| formula | case | functional | remark | result |
|---|---|---|---|---|
| a free-standing (101) film of 8 cation layers cut from monoclinic (P21/c) HfO2 | with 2 H2O taken up on each face per 41 Å² cell | LDA on r²SCAN+rVV10 geometries | not checked against measurements; sensitive to the arrangement of H | vacuum-level difference ΔE_vac between the two sides (absolute value) 0.01 eV |
| free-standing (001) slab of monoclinic (P21/c) ZrO2 with 6 cation layers | HCl coverage of 1 per 27 Å² on each side | HSE06 on r²SCAN+rVV10 geometries | not checked against measurements; sensitive to the arrangement of H | vacuum-level difference ΔE_vac between the two sides (absolute value) 0.04 eV; ionization potential change ΔI compared with the bare slab (bulk valence band top to vacuum level, both faces averaged) 0.03 eV |
| a free-standing (100) film of 8 cation layers cut from tetragonal (P42/nmc) Hf0.5Zr0.5O2 | indexed on a 3.6 × 3.6 × 5.2 Å cell, Hf and Zr in alternate planes, with 4 H2O taken up on each face per 37 Å² cell | r²SCAN+rVV10 | not checked against measurements; some molecules are loosely bound and turn easily; sensitive to the arrangement of H | vacuum-level difference ΔE_vac between the two sides (absolute value) 0.00 eV |